Calculations on Co (P63/mmc) (in tension along [10-10], other stresses relaxed) with DFT-PBEsol (remark: past the first instability in PBEsol) yield a total magnetization per 2-atom cell under 12.5% tensile strain of 3.26 Bohr magnetons, a total magnetization per 2-atom cell under 15% tensile strain of 3.29 Bohr magnetons, a total magnetization per 2-atom cell under 17.5% tensile strain of 3.33 Bohr magnetons, a total magnetization per 2-atom cell under 20% tensile strain of 3.36 Bohr magnetons, a total magnetization per 2-atom cell under 22.5% tensile strain of 3.38 Bohr magnetons and a total magnetization per 2-atom cell under 25% tensile strain of 3.4 Bohr magnetons. With DFT-PBEsol, we obtain for Ni3Al (trinickel aluminide) (No. 221) (L12 structure, in shear on (111) along [11-2], other stresses relaxed) (remark: past the first instability in PBEsol) a net magnetic moment of the 4-atom cell under a shear strain of 14% of 0.00 Bohr magnetons, a net magnetic moment of the 4-atom cell under a shear strain of 17.5% of 0.00 Bohr magnetons, a net magnetic moment of the 4-atom cell under a shear strain of 21% of 0.00 Bohr magnetons and a net magnetic moment of the 4-atom cell under a shear strain of 24.5% of 0.00 Bohr magnetons.